compound; space group; system; functional; result; experiment
AlZn₃Ti₄; Pmmm; -; r²SCAN+rVV10; magnetic moment per atom 0.0 μB/atom; -
AlHf4N3; P63/mmc; dilute Cd solute; r2SCAN meta-GGA; "Al-site substitutional solution enthalpy of Cd 0.21 eV; Al-site substitutional solution enthalpy of Cd at solute saturation 0.21 eV; relaxation volume of Cd on the Al site 3.7 Å^3"; -
TiHf₂Si₂; P4/mbm; (100) surface; r2SCAN meta-GGA; surface formation energy 2.2 J m-2; -
Cu2Ge3O8; C2/m; -; r²SCAN+rVV10; "ρ_calc 5.92 g cm⁻³; decomposition energy ΔEd (compound minus competing phases) 89 meV atom⁻¹; cohesive energy per atom 4.80 eV atom⁻¹"; -
BiIn₇K₂; P4mm; -; r²SCAN+rVV10; computed electronic band gap 0.0 eV; -
BaTa₂O₆ (barium metatantalate); P4/m; -; HSE06 hybrid DFT; computed smallest direct gap 4.39 eV; BaTa2O6 (tetragonal, P4/mbm): band gap 3.8 eV
orthorhombic silver indium sulfide; -; fluorine interstitial; the study of a defect in DD-RSH-CAM (with r²SCAN's lattice and size correction); "defect acceptor ionization energy EA − EV from DD-RSH-CAM 0.43 eV; deepest defect level from the nearest band edge (DD-RSH-CAM) 0.43 eV"; -
CuAgSe₂; P2₁/c; (102) surface; r2SCAN meta-GGA; work function φ 5.4 eV; -